Calculated properties

| formula | symmetry | case | functional | result |
|---|---|---|---|---|
| Sc4Bi3Se | Cmmm | at 1.5 GPa | vdW-DF-cx | density of states within about 0.2 eV of the Fermi level 0.385 states/eV per atom |
| Ge2SiTa2Ti3Zr | Amm2, #38 | - | MACE-MPA-0 (machine-learned potential) | formation energy -0.6 eV per atom |